Calculated properties

Compound & Symmetry & Method & Remark & Result & lab value \\
\hline
LaAsTe & #11 & r2SCAN+D4 & - & density 6.46 g/cm³; energy above competing phases 17 meV/atom & - \\
AgHgSI & #19 & r2SCAN+rVV10 & - & density 6.73 g/cm³; energy above competing phases -7 meV/atom; cohesive energy 2.37 eV/atom & AgHgSI (high-temperature orthorhombic): density = 6.67 g/cm³ (directly measured density) \\
brannerite-type MgV$_2$O$_6$ & #12 & r²SCAN & the crystal is unstable & energy given off in reacting with ice 0.11 eV per molecule & - \\
BiAlO$_3$ & #160 & HSE06 & - & calculated band gap 4.0 eV & - \\